formula & space group & case & theory & remark & result \\
\hline
CaS2 & Pna21 & - & OFR2 & doubtful & hole mass (harmonic mean over directions) 0.745 m_e \\
La$_2$MgO$_4$ & Cmce & at the lattice parameters of MgIn$_2$O$_4$ & PBEsol & - & hole mass (harmonic mean over directions) 1.464 m_e \\
Cs$_2$F$_6$LiN & Fm-3m & pressure: 3 GPa & PBEsol & doubtful & hole mass (harmonic mean over directions) 4.528 m_e \\
Ag$_2$Cl$_6$Sn & R-3 & biaxially strained by -2% in the (0001) plane & r2SCAN+D3(BJ) & doubtful & hole mass (harmonic mean over directions) 1.990 m_e \\
LaO$_8$Ta$_2$Y & C2 & - & r2SCAN & - & hole mass (harmonic mean over directions) 1.986 m_e \\
C$_{11}$H$_{24}$Cl$_6$Tl$_2$Te$_2$ & P-1 & - & r2SCAN+D3(BJ) & - & hole mass (harmonic mean over directions) 3.974 m_e \\
CsCl-type strontium oxide & - & pressure: 15 GPa & rSCAN & doubtful & hole mass (harmonic mean over directions) 0.801 m_e \\
C$_{18}$H$_{14}$O$_2$S$_2$ & P-1 & pressure: 4 GPa & HSEsol & doubtful & hole mass (harmonic mean over directions) 1.218 m_e \\
rock-salt aluminum nitride & - & uniaxial [110] strain of -3% & PBEsol & - & hole mass (harmonic mean over directions) 0.585 m_e; energy relative to the unstrained cell 14.15 meV/atom; uniaxial stress, positive in tension -18.68 GPa \\
ScSe$_3$Si & P-31m & - & r2SCAN+D3(BJ)+SOC & - & hole mass (harmonic mean over directions) 1.555 m_e \\
BaBi$_2$O$_6$Zr & R3 & - & r2SCAN & doubtful & hole mass (harmonic mean over directions) 2.169 m_e \\
AgAlGa$_4$Se$_8$ & P-42m & at the lattice parameters of AgIn$_4$AlSe$_8$ & r2SCAN & doubtful & hole mass (harmonic mean over directions) 1.368 m_e \\
AsCaO$_6$P & P312 & - & vdW-DF & doubtful & hole mass (harmonic mean over directions) 5.601 m_e \\
C$_{10}$H$_7$N$_3$ & P-1 & biaxially strained by -1.2% in the (010) plane & rVV10 & doubtful & hole mass (harmonic mean over directions) 8.204 m_e \\
C$_{10}$H$_4$F$_2$O$_2$S & Pnma & pressure: 3 GPa & r2SCAN+D3(BJ) & - & hole mass (harmonic mean over directions) 4.192 m_e \\
CsHgRbTe & P4$_2$22 & - & TM & - & hole mass (harmonic mean over directions) 0.730 m_e; energy relative to the F-43m order -5.330 meV/atom \\